* LaSiTe$_{3}$ (#162): r2SCAN+D3(BJ) cell volume per atom 36.5 A^3/atom
* Al$_{2}$Au$_{2}$GeO$_{6}$ (#12): HSE06 computed direct band gap 1.982 eV
* YIn$_{3}$Sc$_{2}$Sb$_{6}$ (#156): MACE-MPA-0 (machine-learned potential) bulk modulus K 51 GPa
* TiSnTe4 (Cmc21): BEEF-vdW (remark: doubtful: it includes the strain energy of another functional's geometry) formation enthalpy -0.37 eV/atom
* Na2Nb2Se3S (P3m1): r2SCAN (remark: without LO-TO splitting) highest Γ-point phonon frequency 382 1/cm
* C$_{3}$H$_{6}$S (#14): HSE06+D3(BJ) cell volume per atom 10.3 A^3/atom
* MoTiS$_{2}$Te$_{2}$ (#156): LDA (remark: doubtful: it includes the strain energy of another functional's geometry) formation enthalpy -0.80 eV/atom
* AuPS2 (Pm): PBEsol+D3(BJ) (remark: doubtful: it includes the strain energy of another functional's geometry) formation enthalpy -0.12 eV/atom
* Ag$_{3}$SeH (#221): LDA cell volume per atom 14.6 A^3/atom
* AgAuLa$_{2}$Mg$_{4}$ (#6): WC D(E) averaged from about 0.4 eV below to about 0.4 eV above E$_{F}$ 0.652 states/eV per atom
* Rb2PbF2I4 (I4/mmm), on the lattice of Cs2PbF2I4: HSE06 electron effective mass 0.49 m₀
* Mo$_{2}$WS$_{2}$Te$_{4}$ (#156): r2SCAN+D3(BJ) formation enthalpy -0.44 eV/atom
* WCoAs$_{2}$ (#194), in the CoWP$_{2}$ lattice: LDA D(E) averaged from about 0.2 eV below to about 0.2 eV above E$_{F}$ 0.417 states/eV per atom
* AuPt$_{2}$Ca$_{6}$ (#162): PBEsol density 4.858 g/cm3, mean distance to the closest neighbouring atom 2.826 angstrom, lattice constant a 7.003 angstrom, unit cell dimension c 6.660 angstrom, average distance from the Ca site to its 3 nearest neighbors 2.855 angstrom
* TaMoIrRh (Pmmm), on the lattice of WMoIrRh: HSE06 (remark: doubtful) Fermi-surface average of v$_{F}$ 6.489 10⁵ m/s
* Rb2CoF4 (I4/mmm), -2% uniaxial strain along [110]: HSE06 magnetic moment per atom 0.43 μ_B/atom
* CrNb$_{3}$Zr$_{2}$ (#166): PBEsol cell volume per atom 18.3 A^3/atom
* Pb$_{3}$SnSc$_{8}$N$_{2}$ (#38): PET-OMat-S (machine-learned potential) lowest zone-centre optic mode frequency (negative when imaginary) 67.55 1/cm
* C$_{10}$H$_{22}$MnN$_{4}$O$_{16}$P$_{4}$ (#2), at a pressure of 7.5 GPa: vdW-DF-C09 magnetic moment per atom 0.09 μ_B/atom
* Ba$_{4}$PBiS (#107): HSE06 density 4.686 g/cm3, mean distance to the closest neighbouring atom 3.100 angstrom, lattice constant a 5.741 angstrom, unit cell dimension c 17.66 angstrom, average distance from the S site to its 5 nearest neighbors 2.951 angstrom
* Na2ScBiSe2S2 (P2/m), +1.5% biaxial strain in the (001) plane, other dimensions held: PBEsol (remark: doubtful) electron effective mass 0.77 m₀
* La3TaS7 (Cmcm), +3% biaxial strain in the (001) plane: M06-2X computed direct band gap 4.382 eV
* B2 NiHf (Pm-3m): HSE06 single-crystal elastic constant C44 42.09 GPa, Poisson's ratio from the Hill-averaged bulk and shear moduli 0.394, speed of sound (longitudinal, polycrystalline) 4.104 km/s, v$_{t}$ (polycrystal) 1.719 km/s, elastic-constant Debye temperature T$_{D}$ 230.2 K
* InRh$_{6}$Ir (#123), -1.5% uniaxial deformation along [001]: PBEsol+DMFT largest long-lived d-shell local moment in the paramagnetic state 0.120 Bohr magnetons, largest instantaneous d-electron local moment 1.315 Bohr magnetons, mass enhancement m*/m 1.168
* Cd2Sn2SSeTe2 (R3m, no. 160): PET-OMat-S (machine-learned potential) formation enthalpy -0.35 eV/atom
* Na5H4F (R-3m), +1% biaxial strain in the (0001) plane: PBEsol cell volume per atom 13.6 A^3/atom
* WTa$_{2}$Ge$_{2}$ (#127): mBEEF D(E) averaged from about 0.2 eV below to about 0.2 eV above E$_{F}$ 0.530 states/eV per atom
* GeFBr (#11), in the SnFBr lattice: LDA hole effective mass m$_{h}$* harmonically averaged over directions 0.892 m₀
* SrN$_{6}$ (#11), +0.5% uniaxial deformation along [100]: revM11 computed direct band gap 10.35 eV, median photon energy of the optical transitions 12.67 eV
* ScAgLi2 (Fm-3m): LDA D(E) averaged from about 0.2 eV below to about 0.2 eV above E$_{F}$ 1.335 states/eV per atom, Fermi-surface average of v$_{F}$ 2.523 10⁵ m/s, single-crystal elastic constant C11 54.87 GPa, single-crystal elastic constant C12 66.34 GPa, single-crystal elastic constant C44 22.76 GPa
* PtNb$_{2}$Si$_{2}$ (#71): PBEsol cell volume per atom 15.1 A^3/atom
* BeNaKGeF$_{6}$ (#146): r2SCAN electron effective mass 1.71 m₀